| Compound | Symmetry | System | Method | Surface energy [J/m2] |
|---|---|---|---|---|
| tetragonal MnCo3 | I4/mmm | (100) surface, film 3.5 angstroms in thickness | PBEsol+SOC | 2.9 |
| HfTa2Mn3 | P4/mmm | (110) surface, 8.6 Å film | MACE-MPA-0 (machine-learned potential) | 2.3 |